First-principles data

[RPBE] LiAl (space group Fd-3m), Li on Al's site paired with one Al vacancy (remark: the same calculation in r2SCAN missed its lab check on diffusion in compounds; its lowest form is Li vacancy plus 2 × Li on Al's site): migration energy barrier = 1.11 eV, E_m relative to the lowest metastable minimum on the path = 0.97 eV, energy of the migration saddle point above the unreconstructed defect configuration = 0.80 eV
[HSE06 (relaxed in HSE06)] oxygen vacancy (V_O) in amorphous indium zinc oxide with In:Zn = 2:1, 168-atom sample no. 4 (remark: a learned potential made the glass; not checked against measurements; the RPA puts such levels lower in energy): E_CBM − ε(+2/0), each charge state in its own ground-state site = -0.63 eV
[DFT-r2SCAN] antipolar o-HfO2 (Pbca) doped with 6.25 cat.% La and with F on 3.12% of the anion sites, stress-free, one quasi-random Hf30La2O62F2 cell (remark: not checked against measurements): smallest of the three pseudocubic lattice parameters = 5.057 angstrom, intermediate pseudocubic lattice parameter = 5.115 angstrom, length of the longest pseudocubic cell edge = 5.256 angstrom
[CCSD(T)//ωB97X-D3(BJ)] the gas-phase dissociative electron attachment e⁻ + SnH2(NMe3) → SnH(NMe3)⁻ (as loosely held pieces) + H (remark: not checked against measurements): thermodynamic threshold energy at 0 K = 2.34 eV
[r²SCAN+rVV10 with HSE06 band edges] h-BN (space group P63/mmc), interstitial Mn (remark: a lower state may be missing): 0–0 transition energy for hole capture starting from charge state 0 = 3.30 eV, Franck–Condon relaxation energy on hole trapping by the 0 charge state = 0.55 eV, mean phonon energy of the q → q + 1 hole-capture transition with q = 0 = 105 meV, Huang–Rhys factor S (lower bound, hole capture, q = 0) = 5.3, ΔE_b (classical, nonradiative hole capture, q = 0) = 3.42 eV, emission FWHM at 300 K for hole capture in charge state 0 = 0.58 eV
[ωB97M-V//ωB97X-D3(BJ)] gas-phase dissociation Nb(SH)3⁻ (rearranged) → Nb(SH)2⁻ + SH (remark: not checked against measurements; a ground state's spin is unsure): D(0 K) = 5.19 eV
[r²SCAN ΔSCF on HSE06 geometries] amorphous SiO2 film on amorphous InGaZnO4, In atom (bonded to 4 O at 2.03 to 2.49 Å and 1 N at 2.09 Å; bonded to the added N; at the interface) at an O vacancy with added N (charge -1; 0.9 Å into the amorphous InGaZnO4 from the interface) in a stack (remark: atoms' shifts narrowly missed their lab check; one small model of the interface): E_B(In 3d, with defect) − E_B(In 3d, same atom without defect) = -0.89 eV
[transition-state theory on rev-vdW-DF2//r²SCAN+rVV10] H-saturated Ge(100)-(2×1) dimer surface, one H per dimer atom, reaction Ge-H* + Sn(NMe2)4 → Ge-Sn(NMe2)3* + HNMe2 (ligand exchange on a hydrogen-ended surface), 1.28 nm² cell (remark: not checked against measurements): log10 k_ads→TS (k in s⁻¹) at 100 °C = 11.3, log10 k_ads→TS (k in s⁻¹) at 200 °C = 11.6, log10 k_ads→TS (k in s⁻¹) at 300 °C = 11.7, log10 k_ads→TS (k in s⁻¹) at 400 °C = 11.9
[r²SCAN on HSE06 geometries] wurtzite GaN (space group P63mc), Ga on N's site, charge +1, spin 3/2, about C3v symmetry, nucleus: Ga with 3 N at 1.92 Å and 1 Ga at 2.34 Å, 2.34 Å from the atom with the most spin (remark: the isotropic part lacks core polarization; in a test radical the isotropic part was over 25% off the all-electron value): isotropic hf interaction constant a of ⁶⁹Ga = 48.5 MHz, axial hyperfine coupling constant b of ⁶⁹Ga (with A∥ = a + 2b) = 23.6 MHz
[r²SCAN+rVV10] lone Sr atom on free-standing graphene with a six-atom hole made by deleting a single ring, where it lands: net Bader charge of Sr = 1.57 e, Hirshfeld-partitioned spin magnetization on Sr = 0.07 Bohr magnetons, N↑ − N↓ = 1.04 Bohr magnetons, closest Sr–C distance = 2.76 angstrom
[r²SCAN+rVV10//rev-vdW-DF2] cyclo[C(CH2CH3)(SiH2)CHCHCHCH] on the Ni termination of δ-Ni2Si(100) (cell axes b < a < c) (remark: the same calculation in rev-vdW-DF2 missed its lab check): reaction energy to form it from the gases CH4, SiH4 and H2 = 4.79 eV
[DFT-r2SCAN] Os (osmium) (space group P63/mmc), Ir substituting for Os at the I2 intrinsic stacking fault on (0001) (remark: this method missed its lab check): Δγ per 1% of sites (dilute random solution estimate) = -9.3 mJ/m²
[LAK on r²SCAN geometries] amorphous InGaZnO4 (cooled at 270 K/ps), O atom (bonded to 2 Ga and 1 Zn; 2.99 Å from the defect) at an O vacancy holding one H (charge -1; as H on metal; the missing O was bonded to 1 In and 3 Zn; nearest metals In at 1.6 Å, In at 1.8 Å, Zn at 2.0 Å, Zn at 3.6 Å and In at 3.9 Å) (remark: such values missed their lab check; a learned potential made the glass; metals trap two of the electrons, and in HSE06 such forms are almost never as stable as charge +1; includes a lasting rearrangement of the glass): C_Q(¹⁷O) = -2.94 MHz
[DFT-r2SCAN] non-crystalline In-Zn oxide of metal composition In:Zn = 5:1, In atom (with a share of the trapped electrons; neighbours O at 2.19, 2.20, 2.27, 2.40 and 2.57 Å; nearest metal In at 2.99 Å; 1.76 Å from the defect) at an O vacancy (charge 0; the missing O was bonded to 4 In; nearest metals In at 1.8 Å, In at 2.0 Å, In at 2.8 Å, In at 2.8 Å and In at 3.7 Å) (remark: such values missed their lab check, which had only other elements; a learned potential made the glass; the structure isn't a minimum in HSE06; it may ionize in a larger cell; includes a lasting rearrangement of the glass): nuclear quadrupole interaction constant C_Q(¹¹⁵In) = 196 MHz, asymmetry parameter of the nuclear quadrupole interaction = 0.65
[r²SCAN-D4//ωB97X-D3(BJ)] gas-phase reaction Mo(MeCp)(CO)(NO) + B(OH)(OSiH3)2 → MoH(OB(OSiH3)2)(MeCp)(CO)(NO), second reactant: a molecular model of boron's hydroxyl; surface modeled: silica (remark: not checked against measurements): molar reaction enthalpy Δ_rH at T = 298 K = -125.4 kJ/mol
[transition-state theory on optB88-vdW//r²SCAN+rVV10] non-crystalline Si3N4 with 4.3 surface NH2 and 4.3 surface NH per square nanometer, reaction [C4H10O3Si]H* + Ru(EtCp)2 → [C4H10O3Si]Ru(EtCp)* + EtCpH (Ru(EtCp)2 = bis(ethylcyclopentadienyl)ruthenium) at a full inhibitor layer of butyltrihydroxysilane (bound by Si(nBu)(OH)3 + NH2* → SiC4H11O3* + NH3; 3.4 per nm²), less one molecule per cell,, 1.16 nm² cell, gas at 10 Pa (remark: not checked against measurements; its edge-sharing tetrahedra may be unusually reactive; one patch of a glass that a learned potential made; the reference layer relaxed to a lower form; the slab has a lower form; with estimated vibrations): Arrhenius activation energy of the reaction from the adsorbed state at 250 °C = 2.06 eV, log10 k_fwd (k_fwd in s⁻¹, adsorbed reactant) at 250 °C = -6.9, common logarithm of the rate coefficient for the reverse process (per second) at 250 °C = 4.7, Arrhenius activation energy for desorption of the gaseous product at 250 °C = 1.86 eV, log10[k_des(product) (s⁻¹)] at 250 °C = 0.5, base-10 logarithm of the per-site forward rate in s⁻¹ at 250 °C, assuming no reverse reaction = -7.1
[transition-state theory with Eckart tunneling on ωB97M-V//ωB97X-D3(BJ)] gas-phase protolysis MoO2Cl2 + CH3CH(CH3)OH → MoO2(CH3CH(CH3)O)Cl + HCl (remark: this method missed its lab check on rates): log10 of the ratio of reaction rate to collision rate at 100 °C in the high-pressure limit = -8.7, log10 of the ratio of reaction rate to collision rate at 200 °C in the high-pressure limit = -8.2, log10 of the ratio of reaction rate to collision rate at 300 °C in the high-pressure limit = -7.9, log10 of the ratio of reaction rate to collision rate at 400 °C in the high-pressure limit = -7.6
[CCSD(T)//ωB97X-D3(BJ)] gaseous TiClBr3, name: tribromochlorotitanium (remark: not checked against measurements): adiabatic ionization energy = 10.45 eV
[scalar-relativistic r²SCAN] Ga–Se pair (neutral atoms, isolated), lowest electronic state found, spin-unrestricted: net number of unpaired electrons at 1.2 Å = 1, net number of unpaired electrons at 1.3 Å = 1, net number of unpaired electrons at 1.4 Å = 1, net number of unpaired electrons at 1.5 Å = 1, net number of unpaired electrons at 1.6 Å = 1, net number of unpaired electrons at 1.8 Å = 1
[r²SCAN+rVV10] fluorinated alpha-Al2O3(0001), 15.3 F/nm², reaction AlBr* + 2 F* → Al vacancy + AlF2Br(g) at a top Al atom (originally bonded to 3 O and 3 F), 1.37 nm² cell (remark: not checked against measurements): desorption energy of the etching product = 3.63 eV
[scalar-relativistic ωB97M-V] an isolated pair of neutral Zr and Sb atoms, lowest electronic state found, relative to the separate atoms (remark: not checked against measurements): interatomic potential at 1.4 Å = 50.87 eV, interatomic potential at 1.5 Å = 34.37 eV, interatomic potential at 1.6 Å = 23.30 eV, interatomic potential at 1.8 Å = 9.304 eV, interatomic potential at 2 Å = 2.247 eV, interatomic potential at 2.2 Å = -0.927 eV
[scalar-relativistic r²SCAN] Sn–Ir pair (neutral atoms, isolated), lowest electronic state found, spin-unrestricted: net number of unpaired electrons at 1.8 Å = 1, net number of unpaired electrons at 2 Å = 1, net number of unpaired electrons at 2.2 Å = 1
[transition-state theory on rev-vdW-DF2//r²SCAN+rVV10] clean (110) facet of W, reaction HfCp2Me2 → Hf(C5H5)2Me* + Me* (HfCp2Me2 = bis(cyclopentadienyl)dimethylhafnium) at a full inhibitor layer of bis(dimethylamino)dimethylsilane (bound by SiMe2(NMe2)2 → SiC4H12N* + C2H6N*; 1.3 per nm²), 1.48 nm² cell, gas at 10 Pa (remark: not checked against measurements; an unconfirmed saddle; the inhibitors move aside, over an unknown barrier; with estimated vibrations): log10 k_fwd (k_fwd in s⁻¹, adsorbed reactant) at 250 °C = -9.5
[HSE06 (relaxed in HSE06)] O interstitial in 1:1:2 (In:Ga:Zn) amorphous In-Ga-Zn oxide, mean over sites, Fermi level at the conduction band minimum, against ½O2 (remark: a learned potential made the glass; not checked against measurements, and a related check on crystals missed): formation energy at charge 0 = 0.91 eV, formation energy at charge -1 = 0.30 eV, formation energy at charge -2 = -1.15 eV
[DD-PBE0 on HSE06 geometries] diamond cubic silicon (space group Fd-3m), interstitial Re atom, charge 0, spin 1/2, about D2 symmetry, nucleus: Si with 4 Si at 2.35 to 2.36 Å, 4.5 Å from the atom with the most spin, mean of 4 alike, the higher in isotropic coupling's size of 2 such (remark: sensitive to the k-mesh): Voronoi spin population of the atom = 0.007 electrons
[LAK + Landauer transport] interstitial oxygen impurity at the [010]-axis (101) symmetric tilt boundary in θ-CuAl2, 4.34 solute atoms per nm² (remark: the same calculation in r2SCAN missed its lab check on pure metals' clean boundaries; a lower structure of the clean boundary exists): change in specific resistance relative to the clean grain boundary = 0.355 fΩ m², areal resistance = 1.03 fΩ m², R̄ = 49.7 %, Landauer conductance per unit cross-sectional area = 0.4812 ×10¹⁵ S/m²
[PBE0-D3(BJ)] gaseous GeCl3(dmp), dmp: 3-dimethylaminopropyl: permanent electric dipole moment = 5.05 D, orbital energy of the HOMO = -7.07 eV, theoretical ΔE_HOMO-LUMO = 5.91 eV, ZPE = 455.5 kJ/mol, standard entropy S° at 298 K = 490 J/(mol K), harmonic wavenumber of the strongest infrared band = 2976 cm⁻¹
[HSE06 on r²SCAN geometries] amorphous 5:1:3 indium-gallium-zinc oxide, O atom (bonded to 3 In and 1 Zn at 2.09 to 2.38 Å), defect-free, quenched sample 3 (remark: such values missed their lab check; a learned potential made the glass): C_Q(¹⁷O) = -1.16 MHz
[CCSD(T)//ωB97X-D3(BJ)] bond scission in a free AlCl(NH2) molecule to form AlCl and NH2 (remark: not checked against measurements): bond dissociation energy at 0 K = 2.46 eV
[LAK ΔSCF on r²SCAN geometries] amorphous In-Ga-Zn oxide (In:Ga:Zn = 2:1:2), O atom (neighbours Ga at 1.79 Å (which has 4 O), In at 2.09 Å (5 O), In at 2.13 Å (5 O); 2.31 Å from the defect) at an O vacancy holding one H (charge +1; as H on metal; the missing O was bonded to 2 In, 1 Ga and 1 Zn; nearest metals Zn at 1.9 Å, In at 2.2 Å, Ga at 2.4 Å, In at 2.6 Å and Zn at 3.1 Å) (remark: not checked against measurements; a learned potential made the glass; without the cell's charged background, about 0.2 eV higher per unit of positive charge): O 1s BE shift vs. mean O BE of the defect-free film = 0.36 eV
[ωB97M-V//ωB97X-D3(BJ)] WF6 + Al(N(CH3)2)3 → W(N(CH3)2)F5 + Al(N(CH3)2)2F (ligand exchange, gas phase) (remark: not checked against measurements): relative enthalpy ΔH of the singlet TS in step 1 of 2 at 298 K (separated reactants as zero) = 0.7 kJ/mol
[r²SCAN-D4//ωB97X-D3(BJ)] gas-phase ion-pair formation e⁻ + AlMe2Ph → AlMe2⁺ + Ph⁻ + e⁻ (remark: not checked against measurements): thermodynamic threshold energy at 0 K = 9.12 eV